{"formula": "Ag2AsSe3", "sg": "Imm2", "case": "(100) surface, 9.1 Å film", "xc": "r2SCAN", "VBM depth below vacuum [eV]": 5.51}
{"formula": "hexagonal zirconium molybdenum nitride (ZrMo₂N₃)", "sg": "P6₃/mcm", "case": "point defect B_N, 5.56% B doping", "xc": "HSE06", "electronic DOS in a window of about ±0.4 eV centered on the Fermi energy [states/eV per atom]": 0.338}
{"formula": "Cs4KRb3Cd8Sb4As4", "sg": "P1", "xc": "r2SCAN", "mixing energy relative to CsRbCd₂SbAs and CsKCd₂SbAs in the P1 structure [meV per atom]": 0.199}
{"formula": "orthorhombic CaLaIrCu intermetallic", "sg": "Amm2", "xc": "HSE06", "theoretical VBM–CBM gap [eV]": 0.00}
{"formula": "hexagonal calcium copper antimonide (CaCuSb)", "sg": "P6₃/mmc", "xc": "PBEsol+D3", "theoretical VBM–CBM gap [eV]": 0.00}
{"formula": "monoclinic tribarium tungstate", "sg": "C2/m", "case": "point defect H_O (3-fold site), on 1 of 24 sublattice sites", "xc": "r2SCAN", "theoretical maximum gap around the Fermi energy [eV]": 3.192, "theoretical E_gap (HOMO-LUMO) [eV]": 0.000}
{"formula": "rhombohedral sodium silver lead chloride (Na₂AgPbCl₆)", "sg": "R3", "case": "neutral point defect Ag_Na (site 2 of 2), vs. pure elements, 30 atoms/cell", "xc": "PET-MAD-S 1.6 (machine-learned potential)", "defect formation energy [eV]": 2.89}
{"formula": "RhNi2Te6", "sg": "P-31m", "case": "(10-10) surface, 5.8 Å film", "xc": "r2SCAN+rVV10", "E_vac − EF [eV]": 5.17}
{"formula": "TaCuGe", "sg": "Pnma", "case": "(001) surface, 7.4 Å film", "xc": "HSE12s+SOC", "theoretical VBM–CBM gap [eV]": 0.00}
{"formula": "orthorhombic SrFe₂NAs (100)", "sg": "Cmcm", "case": "t_film = 3.9 Å", "xc": "r2SCAN", "γ_surf [J/m2]": 1.29}
{"formula": "Ti8C3N2", "sg": "C2/m", "xc": "r2SCAN+D3(BJ)-ATM", "formation energy [eV/atom]": -1.23}
{"formula": "TiRuAl5", "sg": "P4/mmm", "case": "neutral Ti vacancy, 28-atom cell, from the pure elements", "xc": "r2SCAN+rVV10", "defect formation energy [eV]": 1.78}
{"formula": "orthorhombic stannous oxide", "sg": "Pca2₁", "case": "atomically thin sheet, N = 2 layers", "xc": "HISS", "electron band mass [m_0]": 0.51}
{"formula": "tetragonal LuSb₂O₄Cl", "sg": "P4/mmm", "case": "point defect P_O, on 1 of 16 sublattice sites", "xc": "PBEsol", "net μ_spin per cell [Bohr magnetons]": 1, "max. atomic spin moment ms [Bohr magnetons]": 0.395}
{"formula": "hexagonal IrPd₅ intermetallic", "sg": "P6̄m2", "xc": "PBEsol", "atomic volume [Å³/atom]": 14.5}
{"formula": "tetragonal titanium niobium nitride (Ti₂Nb₃N₅)", "sg": "I4/mmm", "case": "(110) face, t_film = 8.6 Å", "xc": "BEEF-vdW", "electronic DOS in a window of about ±0.2 eV centered on the Fermi energy [states/eV per atom]": 0.457}